formula & system & theory & remark & result \\
\hline
amorphous SiCN:H dielectric whose H atomic fraction is 39% (represented by Si$_{36}$N$_{22}$C$_{28}$H$_{54}$) & reaction Si-H + H2S → Si-SH + H2 of one molecule with one Si-H bond, at one 1.5 Å bond picked as typical, with the attacked Si bonded to 1 H, 1 N and 2 C, and the leaving H to 1 Si, at the transition state & r²SCAN+rVV10 & the glass is a bond-switching model & net Bader charge of the silicon atom under attack 2.67 e; atoms-in-molecules (AIM) net charge of the leaving hydrogen -0.49 e; Bader effective charge of the S atom originating from the molecule -0.37 e; Bader charge of the transferred hydrogen 0.21 e \\
hydrogenated amorphous silicon, with 10% H (modelled as H12Si108) & reaction Si-Si + NH3 → Si-NH2 + H-Si of one molecule with one Si-Si bond, at one 2.48 Å bond picked for a low transition state, with the attacked Si bonded to 1 H and 3 Si, and the leaving Si to 4 Si at angles of 101°, 118° and 126° to the bond, at the transition state & r²SCAN+rVV10 & a learned potential made the glass; the highest of 2 saddles & net Bader charge of the silicon atom under attack 1.14 e; atoms-in-molecules (AIM) net charge of the leaving silicon 0.05 e; Bader effective charge of the N atom originating from the molecule -1.40 e; Bader charge of the transferred hydrogen 0.46 e \\
SiO$_2$ glass of ordinary density modelled by the bond-switching method & reaction Si-O + HF → Si-F + H-O of one molecule with one Si-O bond, molecular precursor state at one 129° Si–O–Si bridge selected for a low transition state, bond to be broken 1.64 Å, 4 O on the attacked Si, 2 Si on the leaving O & r²SCAN+rVV10 & the glass is a bond-switching model & net Bader charge of the silicon atom under attack 3.26 e; atoms-in-molecules (AIM) net charge of the leaving oxygen -1.63 e; Bader effective charge of the F atom originating from the molecule -0.79 e; Bader charge of the transferred hydrogen 0.75 e \\
BPSG dielectric containing three boron and two phosphorus atoms per 14 silicon atoms (represented by Si$_{28}$B$_6$P$_4$O$_{75}$) & reaction Si-O + NH3 → Si-NH2 + H-O of one molecule with one Si-O bond, at one 1.63 Å bond picked for a low transition state, with the attacked Si bonded to 4 O, and the leaving O to 1 P and 1 Si at an angle of 151° to the bond, in the product & r²SCAN+rVV10 & the glass is a bond-switching model & net Bader charge of the silicon atom under attack 3.23 e; atoms-in-molecules (AIM) net charge of the leaving oxygen -1.47 e; Bader effective charge of the N atom originating from the molecule -1.59 e; Bader charge of the transferred hydrogen 0.65 e \\
Si$_{42}$C$_{10}$O$_{64}$ model of amorphous silicon oxycarbide containing 9 at.% carbon and no hydrogen & reaction Si-O + HCl → Si-Cl + H-O of one molecule with one Si-O bond, state: product, site: one bond picked for low E$_{TS}$, r = 1.65 Å, attacked Si coordination: 3 O + 1 C, leaving O coordination: 2 Si at 92° to the bond & r²SCAN+rVV10 & the glass is a bond-switching model & net Bader charge of the silicon atom under attack 3.04 e; atoms-in-molecules (AIM) net charge of the leaving oxygen -1.45 e; Bader effective charge of the Cl atom originating from the molecule -0.73 e; Bader charge of the transferred hydrogen 0.65 e \\
organosilicate glass (SiCOH) with one methyl group to three Si (modelled as Si30C10O55H30) & reaction Si-CH3 + HCl → Si-Cl + CH4 of one molecule with one Si-CH3 bond, at one 1.83 Å bond picked as typical, with the attacked Si bonded to 3 O and 1 C, and the leaving C to 3 H and 1 Si at angles of 110°, 110° and 112° to the bond, with the molecule beside it, before it reacts & r²SCAN+rVV10 & the glass is a bond-switching model & net Bader charge of the silicon atom under attack 3.14 e; atoms-in-molecules (AIM) net charge of the leaving carbon -0.78 e; Bader effective charge of the Cl atom originating from the molecule -0.39 e; Bader charge of the transferred hydrogen 0.37 e \\
hydrogenated amorphous silicon carbide (SiC:H) with 42% H (modelled as Si40C44H60) & reaction Si-Si + NH3 → Si-NH2 + H-Si of one molecule with one Si-Si bond, at one 2.39 Å bond picked for a low transition state, with the attacked Si bonded to 2 C and 2 Si, and the leaving Si to 1 H, 2 C and 1 Si at angles of 98°, 116° and 116° to the bond, with the molecule beside it, before it reacts & r²SCAN+rVV10 & the glass is a bond-switching model & net Bader charge of the silicon atom under attack 1.69 e; atoms-in-molecules (AIM) net charge of the leaving silicon 1.98 e; Bader effective charge of the N atom originating from the molecule -1.22 e; Bader charge of the transferred hydrogen 0.40 e \\
a-SiO$_2$ with OH:Si = 1:6 (Si$_{36}$O$_{75}$H$_6$ cell) & reaction Si-OH + H2O → Si-OH + H2O of one molecule with one Si-OH bond, at one 1.62 Å bond picked as typical, with the attacked Si bonded to 4 O, and the leaving O to 1 H and 1 Si at an angle of 118° to the bond, in the product & r²SCAN+rVV10 & the glass is a bond-switching model & net Bader charge of the silicon atom under attack 3.26 e; Bader effective charge of the O atom originating from the molecule -1.46 e \\
amorphous-phase Al$_2$SiO$_5$ & reaction Si-O + HF → Si-F + H-O of one molecule with one Si-O bond, at one 1.57 Å bond picked for a low transition state, with the attacked Si bonded to 4 O, and the leaving O to 1 Si and 1 Al at an angle of 121° to the bond, in the product & r²SCAN+rVV10 & a learned potential made the glass; other bonds change too; the attacked bond doesn't fully break & net Bader charge of the silicon atom under attack 3.27 e; atoms-in-molecules (AIM) net charge of the leaving oxygen -1.47 e; Bader effective charge of the F atom originating from the molecule -0.89 e; Bader charge of the transferred hydrogen 0.65 e \\
amorphous-phase Si$_3$N$_4$ & reaction Si-N + H2 → Si-H + H-N of one molecule with one Si-N bond, in the product state for one representative 1.74 Å Si–N bond, attacked Si initially coordinated by 4 N, leaving N by 3 Si at 109° and 130° to that bond & r²SCAN+rVV10 & a learned potential made the glass; the attacked bond doesn't fully break & net Bader charge of the silicon atom under attack 3.03 e; atoms-in-molecules (AIM) net charge of the leaving nitrogen -1.99 e; Bader effective charge of the attacking H atom from the molecule -0.70 e; Bader charge of the transferred hydrogen 0.42 e \\
amorphous-phase Zn$_2$SiO$_4$ & reaction Si-O + H2O → Si-OH + H-O of one molecule with one Si-O bond, at one 1.62 Å bond picked for a low transition state, with the attacked Si bonded to 4 O, and the leaving O to 1 Si and 2 Zn at angles of 95° and 142° to the bond, at the transition state & r²SCAN+rVV10 & a learned potential made the glass; other bonds change too; the attacked bond doesn't fully break & net Bader charge of the silicon atom under attack 3.21 e; atoms-in-molecules (AIM) net charge of the leaving oxygen -1.46 e; Bader effective charge of the O atom originating from the molecule -1.33 e; Bader charge of the transferred hydrogen 0.66 e \\
porous OSG (SiCOH) with CH3/Si = 2/3 (Si$_{27}$C$_{18}$O$_{45}$H$_{54}$ cell) & reaction Si-O + NH3 → Si-NH2 + H-O of one molecule with one Si-O bond, representative site, bond length 1.62 Å, first shell of attacked Si: 3 O + 1 C, first shell of leaving O: 2 Si at 152° to the bond, product-state value & r²SCAN+rVV10 & the glass is a bond-switching model & net Bader charge of the silicon atom under attack 3.12 e; atoms-in-molecules (AIM) net charge of the leaving oxygen -1.49 e; Bader effective charge of the N atom originating from the molecule -1.58 e; Bader charge of the transferred hydrogen 0.64 e \\
hydrogenated amorphous silicon carbonitride (SiCN:H) with 21% H (modelled as Si46N32C26H28) & reaction Si-H + H2O → Si-OH + H2 of one molecule with one Si-H bond, at one 1.49 Å bond picked for a low transition state, with the attacked Si bonded to 1 H, 1 N and 2 C, and the leaving H to 1 Si, at the transition state & r²SCAN+rVV10 & the glass is a bond-switching model; other bonds change too & net Bader charge of the silicon atom under attack 2.72 e; atoms-in-molecules (AIM) net charge of the leaving hydrogen -0.68 e; Bader effective charge of the O atom originating from the molecule -1.38 e; Bader charge of the transferred hydrogen 0.64 e \\
borosilicate glass with four B to 15 Si (modelled as Si30B8O72) & reaction Si-O + H2O → Si-OH + H-O of one molecule with one Si-O bond, at one 1.63 Å bond picked for a low transition state and for a low product, with the attacked Si bonded to 4 O, and the leaving O to 1 B and 1 Si at an angle of 137° to the bond, at the transition state & r²SCAN+rVV10 & the glass is a bond-switching model & net Bader charge of the silicon atom under attack 3.26 e; atoms-in-molecules (AIM) net charge of the leaving oxygen -1.55 e; Bader effective charge of the O atom originating from the molecule -1.41 e; Bader charge of the transferred hydrogen 0.66 e \\
methyl-terminated OSG (SiCOH) with Me/Si = 1.0 (Si$_{22}$C$_{22}$O$_{33}$H$_{66}$ cell) & reaction Si-CH3 + H2 → Si-H + CH4 of one molecule with one Si-CH3 bond, single representative site, Si-C length 1.85 Å, attacked Si coordination 3 O + 1 C, leaving C coordination 3 H + 1 Si, angles at C of 110, 111 and 112 deg to the bond, intact molecule beside it & r²SCAN+rVV10 & the glass is a bond-switching model & net Bader charge of the silicon atom under attack 3.15 e; atoms-in-molecules (AIM) net charge of the leaving carbon -0.80 e; Bader effective charge of the attacking H atom from the molecule 0.02 e; Bader charge of the transferred hydrogen -0.02 e \\
fluorosilicate glass (SiOF) with 7 atomic percent fluorine (model composition Si$_{36}$F$_8$O$_{68}$) & reaction Si-O + H2O → Si-OH + H-O of one molecule with one Si-O bond, encounter complex before reaction at one typical 1.62 Å bond, first shell of attacked Si: 4 O, of departing O: 2 Si, angle at O 150° & r²SCAN+rVV10 & the glass is a bond-switching model & net Bader charge of the silicon atom under attack 3.28 e; atoms-in-molecules (AIM) net charge of the leaving oxygen -1.64 e; Bader effective charge of the O atom originating from the molecule -1.25 e; Bader charge of the transferred hydrogen 0.61 e \\